Calculated properties

PbTe2 in I4/mcm was studied in r²SCAN+rVV10, where its elongation of the equilibrium morphology equals 1, its degree of flatness of the equilibrium particle shape equals 1.18, its percentage of total facet area from the dominant form in the equilibrium morphology equals 57 %, its weighted surface energy of the Wulff shape equals 0.36 J m⁻², its E_f of a 5 nm nanoparticle equals -0.183 eV per atom and its sphericity of the equilibrium crystal shape equals 0.94.

GdRuO4 in C2/c was studied in r²SCAN+rVV10, where its elongation of the equilibrium morphology equals 1.35, its degree of flatness of the equilibrium particle shape equals 1.31, its percentage of total facet area from the dominant form in the equilibrium morphology equals 34 %, its weighted surface energy of the Wulff shape equals 1.19 J m⁻², its E_f of a 5 nm nanoparticle equals -2.129 eV per atom and its sphericity of the equilibrium crystal shape equals 0.901.